First-principles data

We ran DFT-r2SCAN on Zr4NbNi5Sn5 (space group R3m) and found that its average volume per atom is 18.8 A^3/atom. When MgGa2I8 (space group No. 12) is calculated with r2SCAN+rVV10, the average volume per atom is 39.2 A^3/atom. We ran DFT-r2SCAN on YMg6Ni6 (space group No. 71) and found that its average volume per atom is 15.2 A^3/atom. When La4CoTe2 (space group No. 139) is calculated with r2SCAN+rVV10, the average volume per atom is 30.3 A^3/atom. We ran DFT-r2SCAN on CaZnIn5 (space group No. 123) and found that its average volume per atom is 24.9 A^3/atom. When Co4CuGa5 (space group No. 123) is calculated with DFT-r2SCAN, the average volume per atom is 11.9 A^3/atom. When Mg2NiRh (space group P4/mmm) is calculated with DFT-r2SCAN, the average volume per atom is 14.2 A^3/atom. When La2Mn2Cu15 (space group No. 166) is calculated with DFT-r2SCAN, the average volume per atom is 14.3 A^3/atom. We ran DFT-r2SCAN on TiMo (space group No. 74) and found that its average volume per atom is 16.0 A^3/atom. When Ge2OBr2 (space group C2/m) is calculated with r2SCAN+rVV10, the average volume per atom is 27.5 A^3/atom. We ran DFT-r2SCAN on Ba5Ga5Ge (space group No. 187) and found that its average volume per atom is 30.2 A^3/atom. We ran r2SCAN+U+rVV10 on FeP5O15 (space group No. 11) and found that its average volume per atom is 13.9 A^3/atom. When YbPtP (space group No. 187) is calculated with DFT-r2SCAN, the average volume per atom is 19.1 A^3/atom. We ran DFT-r2SCAN on SrCoIrGe2 (space group No. 119) and found that its average volume per atom is 18.4 A^3/atom. When AgAu2Zn (space group Immm) is calculated with DFT-r2SCAN, the average volume per atom is 16.6 A^3/atom. We ran r2SCAN+U on CaMnF4 (space group No. 140) and found that its average volume per atom is 12.7 A^3/atom. When RbK2MgCl5 (space group Immm) is calculated with r2SCAN+rVV10, the average volume per atom is 28.3 A^3/atom. We ran DFT-r2SCAN on CaLa4Co2 (space group No. 2) and found that its average volume per atom is 32.9 A^3/atom. We ran r2SCAN+U on CsInNpF6 (space group P312) and found that its average volume per atom is 25.0 A^3/atom. When CuInGa3 (space group No. 11) is calculated with DFT-r2SCAN, the average volume per atom is 17.8 A^3/atom. When K2Ta4O11 (space group No. 167) is calculated with DFT-r2SCAN, the average volume per atom is 12.4 A^3/atom. When Ti10Ge3Sb3 (space group No. 189) is calculated with DFT-r2SCAN, the average volume per atom is 17.4 A^3/atom. When YHgTl (space group No. 164) is calculated with DFT-r2SCAN, the average volume per atom is 25.8 A^3/atom. We ran DFT-r2SCAN on Zr4Nb2C3Sb3 (space group No. 15) and found that its average volume per atom is 17.3 A^3/atom.